DFT results

VSi2 (space group P6_222, #180), migration of the He interstitial, rate-limiting transition state for 3D diffusion, He with 1 V and 2 Si neighbors by r²SCAN => closest He-V contact 1.62 Å, closest He-Si contact 1.92 Å, distance from He to the nearest ideal Si lattice site 1.48 Å, He hop length 2.38 Å